First-principles data

With r2SCAN+rVV10, we obtain for a P atom (bonded to 3 H, and to Hf of the surface) of intact adsorbed PH3 on amorphous HfO2 with 6.7 OH per nm² (coverage 0.84 per nm²) (remark: one small patch, and a learned potential made the glass) a shortest P–H bond length of 1.41 Å, a distance from P to its farthest bonded H neighbor of 1.42 Å, a length of the P-Hf bond to the substrate of 2.98 Å and a vertical position with respect to the top non-H surface atom prior to adsorption of -1.1 Å.